Computed values

Q: What does r²SCAN give for an In atom (bonded to 6 O; 3.92 Å from the defect) at an O vacancy holding two H (charge 0; as two H on metals; the missing O was bonded to 2 In and 2 Ga; nearest metals In at 1.9 Å, Ga at 2.1 Å, In at 2.1 Å, Ga at 2.9 Å and Ga at 3.4 Å) in amorphous In-Ga oxide (In:Ga = 2:1) (remark: not checked against measurements; a learned potential made the glass; includes a lasting rearrangement of the glass; with the core hole its sign may differ)?
A: The In 1s BE shift (initial state only) vs. mean In BE of the defect-free film is -0.46 eV and the change in the atom's initial-state In 1s binding energy on introducing the defect is -0.04 eV.